α-Al2O3, pair made of aluminum-site gallium and hydrogen at an interstitial site (Ga(Al)–H(i)), total magnetization (μB): 0 for q = -1, 1 for q = -2; DFT-HSE06 (remark: such values missed their lab check); Franck–Condon relaxation energy in charge state -1 after a vertical transition from charge state -2 1.70 eV; SHR in charge state -1, from the geometry of charge state -2 29; ħΩ (charge -1, -1/-2 configuration coordinate) 51 meV; ħΩ (charge -2, -1/-2 configuration coordinate) 47 meV; emission FWHM at 0 K for hole capture in charge state -2 0.73 eV
polar Pca2₁ phase of HfO2 with 3.12 cat.% Mg and 3.12 cat.% Mo, σ = 0, Hf30MgMoO64 SQS (one configuration), monodomain, direction 1 = longest axis, direction 3 = +P defined from the fluorite structure; DFT-HSE06 (remark: not checked against measurements); piezoelectric tensor component e33 -1.61 C/m²; piezoelectric tensor component e31 -2.91 C/m²; piezoelectric tensor component e32 -1.77 C/m²; piezoelectric tensor component e15 -0.46 C/m²; piezoelectric tensor component e24 0.53 C/m²
Si3H8* + Cl* → SiH3SiH2SiH2* + HCl* on Si-terminated Mo3Si(110) with a Cl precoverage of 8.9 per nm², 1.35 nm² surface supercell; RPBE//rev-vdW-DF2 (remark: the layer rearranges into a higher form than its reference, and a lower one may exist; the barrier may be too high, as the path starts above the reactants' lowest state); ΔE‡ from the separately adsorbed reactants 4.95 eV
W(NtBu)2(NMe2)2 adsorbed on bare Si0.5Ge0.5(100), with buckled dimers (p(2×2)), molecularly adsorbed at 0.41 per nm²; r²SCAN+rVV10 (remark: partly dissociated, with a bond stretched by over 18%; one random arrangement of the alloy; some Bader basins are ill defined); Bader net charge on the adsorbed molecule or its fragments -0.64 e
GaN, nitrogen on the gallium site (N(Ga)), charge -2, spin 1, about C1 symmetry, nucleus: N with 1 N at 1.27 Å and 2 Ga at 1.91 to 1.92 Å, 1.27 Å from the atom with the most spin; DFT-HSE06 (remark: the state is in doubt; the ground state is unsure); site-projected net spin of p character (PAW sphere) 0.352 electrons
near-surface S migration away from the bulk at stepped Mo(321), 1.8 S atoms/nm², from the most stable site 2.15–4.3 Å below the surface to the most stable surface site; RPBE on rescaled rev-vdW-DF2 geometries (remark: not checked against measurements; metastable, as a structure with a displaced host atom lies over 1 eV lower; the saddle leads to a state with a displaced host atom; not the effective barrier, as the route passes a lower minimum that would trap the atom); energy of the saddle point relative to the starting site, without zero-point energy 0.30 eV
4H-carborundum, Mn substituting for C, 4H polytype, quasi-cubic (k) C site, charge +1, 2 unpaired electrons, Mn relaxed off the site, like an interstitial beside a vacancy, no free-carrier scattering, 1e20 defects/cm³, averaged over directions; r²SCAN + T-matrix and Boltzmann transport (remark: this method missed its lab check on dopants that give free carriers; the defect's scattering is probably a little low; leaves out scattering by the defect's spin or reorientation); lattice thermal conductivity κL at 300 K including only the force-constant perturbation of the defect 209 W m-1 K-1
interstitial Na near the interface of SiO2 on Si3N4, 1.6 Å into the amorphous SiO2 from interface 2, bonded to 3 O at charge +1; TASK (remark: one site in one model; shallow levels aren't counted); equilibrium charge state over the entire bandgap of amorphous Si3N4 1 e
InP, pair made of phosphorus on the indium site and indium-site tin (P(In)–Sn(In)), minimum-energy configuration at every charge state; DFT-r2SCAN; trace of the relaxation volume tensor for q = +1, EF at the VBM -9.4 Å3; relaxation volume for q = +1, EF at the CBM 4.3 Å3; min. slope of formation energy vs. (001) biaxial tensile strain across orientational variants of the defect, q = +1, EF = VBM 26 meV/%; largest (most positive) strain derivative of the formation energy among defect orientations, (001) biaxial tension, charge state +1, Fermi level at the valence band maximum 42 meV/%; rate of change of the formation energy with uniaxial-stress tensile strain along [110], q = +1, Fermi energy at the valence band edge, lowest value over orientations -23 meV/%; upper limit over orientations of the formation energy vs. tensile strain slope, uniaxial stress along [110], charge +1, Fermi energy at the valence band edge 51 meV/%
F-covered α-quartz SiO2(0001) at 9.7 F nm⁻², etch step (*O)2SiF2 + Cl(g) → (*O)SiClF2 + *O• (Cl• breaking the Si-O back bond, from the Si side), surface unit cell of 1.44 nm²; r²SCAN+rVV10; bond distance of the new Si–Cl bond in the final state 2.00 Å
CHCNH2 on θ-CuAl2(101), Al/Cu termination; rev-vdW-DF2; d_min(C–Al), adsorbate C to surface Al 1.97 Å; d_min(C–Cu), adsorbate C to surface Cu 2.14 Å; C-H bond length of the adsorbed species 1.10 Å; intramolecular C–C bond length of the adsorbed species 1.40 Å; C-N bond length of the adsorbed species 1.35 Å; N-H bond length of the adsorbed species 1.02 Å
diffusion of nitrogen along the Σ3 (112)[1-10] symmetrical tilt grain boundary in face-centered cubic iridium; DFT-r2SCAN (remark: this method missed its lab check); energy of substitutional N relative to the lowest-energy N configuration there 0.66 eV; relative energy of interstitial N, referenced to the most stable N state there 0.00 eV